Simulation summary

With r²SCAN, we obtain for the (101) facet of orthorhombic HfCuSi (hafnium copper silicide) in Pnma a WF of 4.58 eV.